Simulation summary

amorphous TaSiMgOxNy (Ta:Si:Mg = 45:41:14, O:N = 67:33) | HSE06 (remark: a learned potential made the glass) | theoretical gap with tail states 3.338 eV
amorphous SiSrTaOxNy (Si:Sr:Ta = 47:41:12, O:N = 82:18) | HSE06 (remark: a learned potential made the glass) | theoretical gap with tail states 4.563 eV
amorphous Al0.35Si0.25Mg0.22La0.18O1.515 | HSE06 (remark: a learned potential made the glass) | theoretical gap with tail states 5.417 eV
amorphous Al0.32Mg0.29Si0.23Sc0.16O1.47 | r²SCAN (remark: a learned potential made the glass) | theoretical gap with tail states 4.188 eV